Calculated properties

According to HSE06 (relaxed in HSE06), the F_O defect in a-In-Ga-O (In/Ga = 1/2) (O site originally coordinated by Ga (1.83 Å) and two In (2.06 and 2.15 Å)) (remark: a learned potential made the glass; not checked against measurements; one site in one model; it settled at another place or with other bonds; includes a lasting rearrangement of the glass) has a Fermi level, counted upwards from the conduction band minimum, at which the ion takes two electrons and parts into a neutral O vacancy and a distant ion (charge +1) of 0.12 eV.